An In atom (bonded to 6 O at 2.11 to 2.24 Å) in amorphous In-Ga-Zn oxide (In:Ga:Zn = 2:2:1) (defect-free, quenched sample 2) was studied in r2SCAN meta-GGA (remark: such values missed their lab check, which had only other elements; a learned potential made the glass), where its ¹¹⁵In quadrupole coupling C_Q (eQV_zz/h) equals 135 MHz and its η (EFG) equals 0.45.

Within r2SCAN meta-GGA, Si on Al's site in theta-Al2O3 (C2/m) (in its lowest form at each charge) (remark: not checked against measurements) is found to have a relaxation volume at charge +1, Fermi level at the top of the valence band of -1.8 Å³, a relaxation volume at charge +1, Fermi level at the bottom of the conduction band of 5.4 Å³, a formation energy shift per percent of tensile biaxial (001) strain, q = +1, at EF = EV of 20 meV/% and a rate of change of formation energy with axial tensile strain, stress applied along [100] only, charge +1, electron chemical potential at the valence band maximum of -6 meV/%.

Within r²SCAN+rVV10 with HSE06 band edges, a Ru interstitial (Ruᵢ) in hexagonal CdS (at the chemical-potential limit giving the lowest formation energy, Δμ(Ru) = 0 eV (elemental reference)) (remark: a lower state may be missing; an unsure finite-size correction; not checked against measurements) is found to have a formation energy at the VBM for charge state +3 of 0.81 eV.

A C atom (bonded to 2 H, O and C) of intact adsorbed EtOH on OH-terminated m-ZrO₂(1̄11) (4.5 bridging OH nm⁻²) (adsorption density 0.75 nm⁻²) was studied in PBEsol ΔSCF on r²SCAN+rVV10 geometries (remark: not checked against measurements; a bond of the surface opens), where its core-level C 1s binding-energy shift (relative to C bonded to 2 H, O and C in gaseous EtOH) equals -1.17 eV.

A Cu substitutional on Al (Cu(Al)) in rhombohedral LaAlO₃ (most favourable atomic arrangement for each defect charge) was studied in DD-r²SCAN (remark: rough, as the host's stress is far from linear; not checked against measurements), where its lowest principal value of the elastic dipole tensor for q = -2, EF = E_VBM (positive = expansive) equals 17.6 eV, its middle of the three eigenvalues of the elastic dipole P, charge state q = -2, Fermi level pinned at the VBM, P > 0 for expansion equals 19.8 eV and its P1 in the -2 charge state for EF = Ev (elastic dipole principal values ordered P1 ≥ P2 ≥ P3, positive for dilatation of the crystal) equals 19.8 eV.

Within r²SCAN+rVV10//rev-vdW-DF2, Al(Me-amd)(CH3)2 adsorbed on Ru(0001) (Me-amd: N,N'-dimethylacetamidinate) (remark: the same calculation in rev-vdW-DF2 missed its lab check on binding energies; a bond is so stretched that an adsorbate may be little more than its pieces; some starts fell apart, so it may be short-lived) is found to have a Gibbs free energy change on adsorption (harmonic) at 200 °C and 10 Pa of -1.46 eV, a Gibbs free energy change on adsorption (harmonic) at 300 °C and 10 Pa of -1.10 eV and a Gibbs free energy change on adsorption (harmonic) at 400 °C and 10 Pa of -0.74 eV.

Within rev-vdW-DF2, *AlHF₂ → *AlF₂ + *H over Mo(110) (remark: this method missed its lab check) is found to have a transition-state level on the energy profile, with the gas-phase reactant as zero of -2.41 eV.

An In atom (bonded to 6 O; 3.42 Å from the defect) at interstitial H (charge -1; as H on metal; nearest metals Zn at 1.7 Å, In at 1.8 Å, Zn at 2.9 Å, Ga at 3.2 Å and In at 3.4 Å) in amorphous InGaZnO4 (cooled at 270 K/ps) was studied in HSE06 on r²SCAN geometries (remark: such values missed their lab check, which had only other elements; a learned potential made the glass; usually not the lowest form at this charge; includes a lasting rearrangement of the glass), where its ¹¹⁵In quadrupole coupling C_Q (eQV_zz/h) equals -193 MHz.

Within DFT (PBEsol), Zr-doped rutile TiO₂ (3 Zr replacing Ti in 8 formula units) (Cm (No. 8), one SQS, σij = 0, ideal rutile frame with a ≤ b) (remark: not checked against measurements) is found to have a cell length a of 4.701 Å, a lattice constant b of 4.707 Å, a cell length c of 3.055 Å, a V/f.u. of 33.81 Å³ and a max. cell-angle deviation from 90° of 0.2 deg.

A Zn interstitial (Znᵢ) in wurtzite GaN was studied in r²SCAN with HSE06 band edges (remark: a lower state may be missing; a charge may not be stable; the host's gap may be too narrow), where its charge-state transition level (2+/0) referenced to the VBM equals 3.08 eV and its charge-state transition level (2+/0) under the CBM equals 0.13 eV.

CH₂CHOH_ads on tungsten (110) was studied in RPBE//rev-vdW-DF2 (remark: the same calculation in rev-vdW-DF2 missed its lab check on binding energies), where its Gibbs free energy change on adsorption (harmonic) at 200 °C and 10 Pa equals 0.35 eV, its Gibbs free energy change on adsorption (harmonic) at 300 °C and 10 Pa equals 0.63 eV and its Gibbs free energy change on adsorption (harmonic) at 400 °C and 10 Pa equals 0.91 eV.

Within transition-state theory on r²SCAN+rVV10, the reaction Hf(NMe2)4 → HfC8H24N4(H)* (in which the surface's O-H bond parts, with what it took from the surface in brackets; Hf(NMe2)4 = tetrakis(dimethylamido)hafnium) at a full inhibitor layer of aniline (bound by aniline + OH* → C6H6N* + H2O; 4.2 per nm²), less one molecule per cell, on non-crystalline HfO₂ with 6.7 surface OH groups per square nanometer (lateral cell area 1.19 nm², under 10 Pa of gas) (remark: not checked against measurements; from a constrained structure, not a true saddle; one patch of a glass that a learned potential made; the product can fall back, so it assumes a further step that takes 1 s; with estimated vibrations) is found to have a base-10 logarithm of the per-site net rate in s⁻¹ at 150 °C, assuming no competing reactions of -6.9, a base-10 logarithm of the per-site net rate in s⁻¹ at 250 °C, assuming no competing reactions of -9.6 and a base-10 logarithm of the per-site net rate in s⁻¹ at 350 °C, assuming no competing reactions of -11.4.